Within r2SCAN on HSE06 geometries, a pair made of a Nb-for-Zr substitution and a N-for-O substitution in monoclinic ZrO2 (No. 14) (charge -1, spin 1/2, on the O site with 4 Zr at a mean 2.21 Å, about C1 symmetry, nucleus: Zr with 6 O at 2.07 to 2.31 Å and 1 N at 2.19 Å, 3.34 Å from the atom with the most spin) (remark: hardly checked against measurements for such a metal; the isotropic part lacks core polarization; in a test radical the isotropic part was over 25% off the all-electron value) is found to have an axial ⁹¹Zr hyperfine coupling b (A∥ = a + 2b) of -0.91 MHz. Within DD-PBE0 on HSE06 geometries, a Sc-for-Hf substitution in HfZrO4 (No. 7) (polar orthorhombic phase, Hf and Zr in alternate (001) planes, charge 0, spin 1/2, about C1 symmetry, nucleus: Zr with 7 O at 2.02 to 2.27 Å, 2.27 Å from the atom with the most spin) (remark: a lower, rearranged state exists; the isotropic part lacks core polarization) is found to have an axial ⁹¹Zr hyperfine coupling b (A∥ = a + 2b) of 0.29 MHz. Within DD-PBE0 on HSE06 geometries, a pair made of a Zr-for-Hf substitution and a N-for-O substitution in ferroelectric orthorhombic HfO2 (charge 0, spin 1/2, on the O site with 3 Hf at a mean 2.10 Å, about C1 symmetry, nucleus: Zr with 6 O at 2.04 to 2.24 Å and 1 N at 2.19 Å, part of the defect, 2.19 Å from the atom with the most spin) (remark: the electron may be partly the host's own; the isotropic part lacks core polarization) is found to have an axial ⁹¹Zr hyperfine coupling b (A∥ = a + 2b) of -0.77 MHz. An Al-for-Si substitution in zircon-type ZrSiO4 (charge 0, spin 1/2, about Cs symmetry, nucleus: Zr with 8 O at 2.10 to 2.36 Å, 2.36 Å from the atom with the most spin) was studied in DD-PBE0 on HSE06 geometries (remark: a lower, rearranged state exists; the isotropic part lacks core polarization), where its axial ⁹¹Zr hyperfine coupling b (A∥ = a + 2b) equals 0.34 MHz. Within PBEsol on HSE06 geometries, F on O's site next to Zr on La's site in hexagonal La2O3 (P-3m1) (charge +1, spin 1/2, on the O site with 6 La at a mean 2.73 Å, about C1 symmetry, nucleus: Zr with 5 O at 2.06 to 2.16 Å, part of the defect and with the most spin) (remark: hardly checked against measurements for such a metal; the orbital term is left out, and may be large; the isotropic part lacks core polarization) is found to have an axial ⁹¹Zr hyperfine coupling b (A∥ = a + 2b) of -6.76 MHz.